Simulation summary

## Mo2 Na3 O6 Sc1 [C2/m, monoclinic]
r2SCAN+U results
CBM effective mass: 7.60 m_0

## Ca1 Ge1 Se2 [Pmn21, orthorhombic]
r2SCAN+rVV10 results
CBM effective mass: 0.36 m_0

## Na1 Rb2 Te4 U1 [P2/m, monoclinic]
r2SCAN+rVV10 results
CBM effective mass: 3.40 m_0

## As1 F1 O4 Th1 [C2/m, monoclinic]
r2SCAN results
CBM effective mass: 1.40 m_0

## Li1 Mo1 O4 Tl1 [Cm, monoclinic]
r2SCAN results
CBM effective mass: 1.70 m_0

## Sr2GaRhO5 [Cmc21]
r2SCAN results
CBM effective mass: 1.00 m_0

## CsPaBr4 [C2/m]
r2SCAN+rVV10 results
CBM effective mass: 1.10 m_0

## C3H10Cl2N2O4 [P-1, triclinic]
r2SCAN+rVV10 results
CBM effective mass: 2.80 m_0